FeSn2 (I4/mcm), +1.5% shear strain between [100] and [001] by WC → density of states within about 0.2 eV of the Fermi energy 0.553 states/eV per atom, spin polarization near the Fermi level -23.04 %, highest spin moment of any atom 1.695 μ_B; vs experiment: unstrained FeSn2 (C16 (CuAl2 type), I4/mcm): ordered moment = 1.64 μB (for Fe, 5 K)
trigonal H2Mn2O3 (No. 164), fixed H2Zn2O3 cell by rev-vdW-DF2+SOC → density of states within about 0.2 eV of the Fermi energy 0.366 states/eV per atom, highest spin moment of any atom 4.356 μ_B, largest single-atom μ_orb (magnitude) 0.001 μ_B
Hf7Ru (I4/mmm) by LDA (VWN) → density of states within about 0.2 eV of the Fermi energy 1.358 states/eV per atom
D019 Ti3In (No. 194), [1-100] axis strained uniaxially by +1% by DFT-LDA → density of states within about 0.2 eV of the Fermi energy 1.061 states/eV per atom
tetragonal FeV2Si2 (No. 127) by PBEsol+SOC → density of states within about 0.2 eV of the Fermi energy 0.725 states/eV per atom, highest spin moment of any atom 1.368 μ_B, largest single-atom μ_orb (magnitude) 0.035 μ_B
tetragonal Ni5GaAs (No. 123) by DFT (PBEsol) → density of states within about 0.2 eV of the Fermi energy 0.216 states/eV per atom, G_Hill 85.46 GPa, Hill-averaged Young's modulus 223.7 GPa, c11 280.4 GPa, c12 139.4 GPa, c13 160.9 GPa
cubic Sc2Ti6N (No. 225), uniaxially strained by +3% along [001], zero transverse strain by optB86b-vdW → density of states within about 0.2 eV of the Fermi energy 1.462 states/eV per atom
monoclinic Ca2RuTaO6 (No. 12) by MS-PBEl → density of states within about 0.2 eV of the Fermi energy 0.351 states/eV per atom, spin polarization near the Fermi level -98.16 %, highest spin moment of any atom 0.774 μ_B
cubic TiIrRhCd (No. 216) by hybrid DFT (HSE06) → density of states within about 0.2 eV of the Fermi energy 0.110 states/eV per atom
orthorhombic Mn5Co (No. 38) by v2-sregTM → density of states within about 0.2 eV of the Fermi energy 1.260 states/eV per atom
tetragonal BaVNiP2 (No. 119), +1% equibiaxial strain in (001) by SCAN → density of states within about 0.2 eV of the Fermi energy 0.317 states/eV per atom, spin polarization near the Fermi level 57.50 %, highest spin moment of any atom 1.274 μ_B
hexagonal CaZnSi (No. 194), -1.5% equibiaxial strain in (0001) by DFT (PBEsol) → density of states within about 0.2 eV of the Fermi energy 0.279 states/eV per atom, strain energy 4.767 meV/atom, average in-plane normal stress (+ tensile, − compressive) -2.377 GPa
RhAg3Cu4 (P2/m), +0.8% biaxial strain in the (001) plane by hybrid DFT (HSE06) → density of states within about 0.2 eV of the Fermi energy 0.356 states/eV per atom
Cu3Au-type ZrPt3 by rSCAN → density of states within about 0.2 eV of the Fermi energy 0.166 states/eV per atom
orthorhombic Mn4FeNi3 (No. 47), [010] axis strained uniaxially by +2% by vdW-DF2 → density of states within about 0.2 eV of the Fermi energy 1.111 states/eV per atom, spin polarization near the Fermi level -7.95 %, highest spin moment of any atom 3.321 μ_B
orthorhombic Lu2O2Cl5 (No. 65) by LDA+U → density of states within about 0.2 eV of the Fermi energy 1.290 states/eV per atom
Hf2Co6B (Fm-3m) by TPSS → density of states within about 0.2 eV of the Fermi energy 0.440 states/eV per atom, spin polarization near the Fermi level -53.67 %, highest spin moment of any atom 0.567 μ_B
tetragonal ordered Hg0.5Mg0.5S0.75Te0.25 (No. 99), fixed Hg2Cd2S3Te cell by r2SCAN-L → density of states within about 0.2 eV of the Fermi energy 0.171 states/eV per atom
monoclinic Ag2CdPbO4 (No. 10) by BEEF-vdW → density of states within about 0.2 eV of the Fermi energy 0.196 states/eV per atom
cubic vanadium (No. 229), -1% equibiaxial strain in (111) by TM → density of states within about 0.2 eV of the Fermi energy 1.785 states/eV per atom, average v_F 3.886 10⁵ m/s, strain energy 0.098 meV/atom, average in-plane normal stress (+ tensile, − compressive) -0.508 GPa
NbCo5PtAl (Amm2) by DFT (PBEsol) → density of states within about 0.2 eV of the Fermi energy 1.211 states/eV per atom, spin polarization near the Fermi level -52.54 %, highest spin moment of any atom 1.101 μ_B, magnetocrystalline anisotropy energy (positive for an easy axis) 0.131 meV/atom, uniaxial magnetocrystalline anisotropy constant K_u (positive for easy axis) 1.747 MJ/m³, orbital moment of the most magnetic element 0.047 μ_B
hexagonal ordered Ti2Sn0.5Si0.5C (No. 187) by v2-sregTM → density of states within about 0.2 eV of the Fermi energy 0.408 states/eV per atom
tetragonal Ag6ZnGa (No. 123) by LDA (VWN) → density of states within about 0.2 eV of the Fermi energy 0.324 states/eV per atom
Fe3Co (Immm), +3% biaxial strain in the (010) plane by DFT (r2SCAN) → density of states within about 0.2 eV of the Fermi energy 0.388 states/eV per atom, average v_F 5.281 10⁵ m/s, spin polarization near the Fermi level -30.78 %, highest spin moment of any atom 2.930 μ_B, strain energy 20.67 meV/atom, average in-plane normal stress (+ tensile, − compressive) 8.935 GPa
Sc3Ni (Cmcm) by rMS-RPBEl → density of states within about 0.2 eV of the Fermi energy 1.323 states/eV per atom
monoclinic Ca2MoRuO6 (No. 12) by mBEEF → density of states within about 0.2 eV of the Fermi energy 0.510 states/eV per atom
hexagonal NiCo6Ge (No. 187), -0.75% equibiaxial strain in (0001) by DFT (r2SCAN) → density of states within about 0.2 eV of the Fermi energy 0.806 states/eV per atom, spin polarization near the Fermi level -60.61 %, highest spin moment of any atom 1.816 μ_B, strain energy 1.809 meV/atom, average in-plane normal stress (+ tensile, − compressive) -3.347 GPa
Nb5In2Sn (I4/mmm) by OFR2 → density of states within about 0.2 eV of the Fermi energy 0.481 states/eV per atom
hexagonal Ti4HfSiN2 (No. 187) by r2SCAN+rVV10 → density of states within about 0.2 eV of the Fermi energy 0.602 states/eV per atom
monoclinic HfWSe4 (No. 10), +0.75% equibiaxial strain in (001) by r2SCAN+rVV10 → density of states within about 0.2 eV of the Fermi energy 0.533 states/eV per atom, strain energy 1.211 meV/atom, average in-plane normal stress (+ tensile, − compressive) 1.093 GPa
cubic PtMg7 (No. 225) by DFT-LDA → density of states within about 0.2 eV of the Fermi energy 0.378 states/eV per atom
tetragonal yttrium nickel borocarbide (No. 139), sheared by +4.5% between the [001] and [100] axes by DFT (r2SCAN) → density of states within about 0.2 eV of the Fermi energy 0.481 states/eV per atom, strain energy 4.508 meV/atom, shear stress component 3.018 GPa